Calculated properties

Crystal, Symmetry, System, measured, Theory, Remark, Result
Zn6CdS7, R3m, -, -, DFT (PBEsol), -, lowest zone-center optical phonon frequency (negative if imaginary) 31.87 cm^-1
GaAl3N4, R3m, -, -, DFT (PBEsol), -, "lowest zone-center optical phonon frequency (negative if imaginary) 124.1 cm^-1; orientation-averaged phonon thermal conductivity at 300 K 123.4 W/(m·K); lattice contribution to the thermal conductivity normal to the c axis at 300 K 156.4 W/(m·K); isotopically pure lattice thermal conductivity κ_pure at 300 K, averaged over x, y and z 128.6 W/(m·K)"
Fe2KIO6, R3, -, -, DFT (PBEsol), doubtful: the cell is unstable against strain in DFT, C11 143.4 GPa; C12 65.12 GPa; C13 11.40 GPa; C33 74.34 GPa; C44 -2.71 GPa
FeGeN2, P63/mmc, -, -, PET-OMat-S (machine-learned potential), -, Hill-averaged shear modulus GH 108.5 GPa; aggregate Young's modulus Y (VRH) 265.2 GPa; C11 236.1 GPa; C12 76.28 GPa; C13 105.3 GPa; C33 466.9 GPa
AlZr2Y, P4/mmm, -, -, HSE06 hybrid DFT, without LO-TO splitting, maximum zone-center phonon frequency (no LO-TO splitting) 229 cm^-1
Hg3In3As2PSe3, Cm, -, -, DFT (PBEsol), -, K0 55 GPa
CuK3C4N4, R3c, -, "refractive index = 1.5215 (at 589 nm, 298 K)", DFT (PBEsol), -, lowest zone-center optical phonon frequency (negative if imaginary) 49.10 cm^-1; mean high-frequency relative permittivity 2.594; orientationally averaged refractive index in the long-wavelength limit 1.611; optical birefringence (extraordinary minus ordinary) -0.006
AlVTa, Imma, -, -, DFT (PBEsol), -, atomic volume 15.1 A^3/atom
TeI3, Cm, -, -, optB88-vdW, -, calculated minimum direct energy gap 0.775 eV
Pd3Ca2Si, R-3m, "(11-20)-plane biaxial strain: +2%, cell clamped out of plane", -, r2SCAN meta-GGA, -, mean density of states in a window of roughly ±0.2 eV centred on EF 0.277 states/eV per atom; strain energy per atom 10.79 meV/atom; half-trace of the in-plane stress tensor (compression negative) 4.468 GPa
InMg3Pt2, Pn-3m, -, -, r2SCAN meta-GGA, -, crystallographic density Dx 7.760 g cm⁻³; average nearest-neighbour interatomic distance 2.718 Å; lattice constant a 6.277 Å; average distance from In to its 4 nearest neighbors 2.718 Å; average distance from Mg to its 4 nearest neighbors 2.718 Å
TiHfCN, Pmn21, -, -, DFT-LDA, doubtful: it includes the strain energy of another functional's geometry, formation enthalpy -1.14 eV atom⁻¹